Calculated properties

HfTi2NbSi8 in Amm2
functional: PBE
formation energy from the elements: -0.52 eV atom⁻¹